Calculated properties

At the r2SCAN-D4//PBE0-D3(BJ) level, the gas-phase reaction Li(OH) → Li + OH (remark: not checked against measurements) shows a bond strength as the dissociation enthalpy at T = 298 K of 410.0 kJ mol⁻¹.